Simulation summary

ordered Cd0.5Hg1.5GeTe4 (C2); r2SCAN+rVV10; hole effective mass (harmonic mean over directions) 0.204 mₑ
TiSn4S5Se5, sheet; LDA (remark: doubtful); valence band maximum below the vacuum level 6.12 eV
CoSn4 (P4/nbm), (100) surface, 12.4 Å film; r2SCAN+rVV10 (remark: doubtful); mean density of states in a window of roughly ±0.2 eV centred on EF 0.471 states/eV per atom
MnPt3 (P63/mmc), (0001) surface, 4.5 Å thick film; HSEsol; workfunction 5.21 eV
Mg8Pd2Sn3 (Cmmm), (100) surface, 4.3 Å film; PBEsol; mean density of states in a window of roughly ±0.2 eV centred on EF 0.333 states/eV per atom
LaRhNiSnSb (P4/nmm), Rh(Sn)^{×}, supercell size: 30 atoms, reference: pure elements; HSE06 (remark: doubtful: it includes the strain energy of another functional's geometry); formation energy E_f 1.28 eV
Ca2Pt3Zn (R-3m); vdW-DF-cx; mean density of states in a window of roughly ±0.4 eV centred on EF 0.354 states/eV per atom
ordered Nb3Al0.5Ga0.5C (Amm2); r²SCAN; computed energy gap 0.00 eV
Ca2Cu2Sn (C2/c); r²SCAN; cell length a 9.811 angstrom; lattice parameter b 5.628 angstrom; lattice constant c 8.166 angstrom; mass density 4.949 g/cm^3; mean nearest-neighbour (NN) spacing 2.748 angstrom; β angle of the conventional unit cell 104.0 °
CoSn2 (cobalt distannide) (I4/mcm), Ta(Sn), 1/16 substitution; r2SCAN+SOC; substitution energy E_sub 0.14 eV
Nb3Rh7 (C2/m), (100) surface, 13.7 Å thick film; PBEsol; workfunction 4.10 eV
Cd2STe (R3m), (11-20) surface, 8.7 Å film; PBEsol; valence band maximum below the vacuum level 5.54 eV
Mg3Ge2 (P43212), Si(Ge), 1/16 substitution; PBEsol; mean density of states in a window of roughly ±0.4 eV centred on EF 0.311 states/eV per atom
LaRhGe2 (Cmcm); vdW-DF2 (remark: doubtful: it includes the strain energy of another functional's geometry); heat of formation -0.61 eV per atom
ordered CdS0.2Te0.8 (Cm), (010) surface, 4.5 Å thick film; r²SCAN; surface energy per unit area 0.24 J/m^2
Sc6PtTe2 (P31m), Sc(i)^{×}, 27-atom simulation cell; HISS; mean density of states in a window of roughly ±0.4 eV centred on EF 0.582 states/eV per atom
LaPdNiSb2 (P4/nmm), (100) surface, 6.8 Å thick film; r2SCAN+rVV10; surface energy per unit area 1.11 J/m^2
Ti2MoGe2Si4 (C222), Ga(Ge), 1/8 substitution; PBEsol; mean density of states in a window of roughly ±0.4 eV centred on EF 0.329 states/eV per atom
CdAs2 (cadmium diarsenide) (I4122), In(As), 1/16 substitution; r2SCAN+D4 (remark: doubtful: it includes the strain energy of another functional's geometry); substitution energy E_sub 1.69 eV
LaY5N6 (C2/m); r²SCAN (remark: doubtful); me* 0.21 mₑ
Hf2SnSSe5 (Cm), 2D sheet, 1L; r2SCAN+rVV10+SOC (remark: doubtful: it includes the strain energy of another functional's geometry); heat of formation -1.10 eV per atom
CsMgI3 (P63/mmc), Te substituting for I, 1 in 18; PET-OMat-S (machine-learned potential); substitution energy E_sub 2.00 eV
hcp ruthenium metal, Lu(Ru), 1/36 substitution; AM05 (remark: doubtful: it includes the strain energy of another functional's geometry); substitution energy E_sub 1.11 eV
Ti2Ru3Sb2 (R3m), (11-20) surface, 10.9 Å thick film; N12; electron affinity 3.71 eV